When gaseous InI2 (name: indium diiodide) is calculated with ωB97X-D3(BJ), the center-to-ligand In-I separation is 2.649 angstrom and the angle subtended at In by two I atoms is 120 °.